Computed values

Task: estimate the r²SCAN result for ZrSc5AlAs2 in Amm2.
Answer: density of states within about 0.2 eV of the Fermi energy 1.047 states/eV per atom

Task: estimate the GGA-PBEsol result for Pt5Pd3 in R-3m.
Answer: density of states within about 0.2 eV of the Fermi energy 1.924 states/eV per atom

Q: What does revTPSS give for Ni3Au2Zn3 in P-4m2?
A: The density of states within about 0.2 eV of the Fermi energy is 0.369 states/eV per atom.

Task: estimate the r²SCAN result for MgYNi2 in P63/mmc.
Answer: density of states within about 0.2 eV of the Fermi energy 0.539 states/eV per atom

Task: estimate the vdW-DF-C09 result for Sc5Rh4Cu in P4/mmm (+3% [100]/[001] shear strain).
Answer: density of states within about 0.2 eV of the Fermi energy 0.439 states/eV per atom

Task: estimate the r²SCAN result for La3FeSn in P4mm.
Answer: density of states within about 0.2 eV of the Fermi energy 0.456 states/eV per atom

Task: estimate the r²SCAN result for cubic vanadium mononitride (external pressure of 8 GPa).
Answer: density of states within about 0.2 eV of the Fermi energy 0.780 states/eV per atom and average vF 4.594 10⁵ m/s

Q: What does r²SCAN give for Mo3Al4 in I4/mmm (at the lattice parameters of Cr3Al4)?
A: The density of states within about 0.2 eV of the Fermi energy is 0.582 states/eV per atom.

Task: estimate the HSE12s result for WAl4 in I4/m.
Answer: density of states within about 0.2 eV of the Fermi energy 0.387 states/eV per atom

Task: estimate the r²SCAN result for Sr2Pt3Ag4 in Fmmm.
Answer: density of states within about 0.2 eV of the Fermi energy 0.296 states/eV per atom

Q: What does PBEsol+SOC give for Fe3Ir4Si in I4/mmm (remark: not the ground state)?
A: The density of states within about 0.2 eV of the Fermi energy is 1.135 states/eV per atom, the highest spin magnetic moment among all atomic sites is 2.612 μB and the maximum absolute m_orb over all atomic sites is 0.080 μB.

Task: estimate the HSE06+D3(BJ) result for PtTa2Te6 in C2/m (external pressure of 0.5 GPa).
Answer: density of states within about 0.2 eV of the Fermi energy 0.309 states/eV per atom

Q: What does PBEsol+SOC give for Sc2FeIn in P4/mmm?
A: The density of states within about 0.2 eV of the Fermi energy is 0.417 states/eV per atom.

Task: estimate the r²SCAN result for Hf6Al2C in Fm-3m.
Answer: density of states within about 0.2 eV of the Fermi energy 1.233 states/eV per atom

Task: estimate the WC result for Ta2Au in Fmmm.
Answer: density of states within about 0.2 eV of the Fermi energy 0.649 states/eV per atom and average vF 5.042 10⁵ m/s

Task: estimate the HSEsol result for SrZnIn3 in I4mm.
Answer: density of states within about 0.2 eV of the Fermi energy 0.214 states/eV per atom